Computed values

Formula	System	Method	Remark	Projection of the CBM state onto Nb [%]	Exchange splitting of the conduction band minimum (minority minus majority spin) [eV]
HfS2(P-3m1):Nb_Hf 4.17%, 6.2×10²⁰ cm⁻³	bulk layered crystal, periodic array of neutral dopants, at the undoped r2SCAN+rVV10 lattice, site symmetry 2/m, no spin-orbit coupling	r2SCAN on r2SCAN+rVV10 geometries	not checked against measurements; another form is close in energy, and other methods may prefer it	24	0.065